Simulation summary

Task: estimate the PBEsol result for Na4Ag3AuTe2Se2 (Fmm2) (remark: doubtful: the cell and its end members may not have kept one structure).
Answer: energy of mixing from Na2Ag2TeSe and Na2Au2TeSe in the P4mm structure -3.130 meV/atom

Q: What does r2SCAN give for Na4AgAu3Te2Se2 (Fmm2) (remark: doubtful: the cell and its end members may not have kept one structure)?
A: The energy of mixing from Na2Ag2TeSe and Na2Au2TeSe in the P4mm structure is -3.747 meV/atom.